DFT results

## Sc2InGaN4 in P2/m
GGA-PBEsol results
average of the 6 shortest interatomic distances from the Ga site: 2.209 angstrom